Simulation summary

crystal, case, functional, remark, shortest bond from adsorbate O to surface Ru [Å], O-O bond length within the adsorbate [Å]
O₂ adsorbed on C₂H₅-precovered Ru(101̄5) with 5.9 C₂H₅ per nm², lateral cell area: 1.35 nm², rev-vdW-DF2, it may split as it lands; the layer has a lower arrangement that the search missed; the search may have missed a lower arrangement of the layer, 2.02, 1.48